At the r²SCAN+rVV10 level, sodium magnesium fluoride (010) [Pnma]/phosphorus(010) [Cmce] shows an interfacial work of separation of 0.318 J/m2, a d_min (film–substrate) of 2.91 Å and an interface dipole (ID) of 0.0566 eV.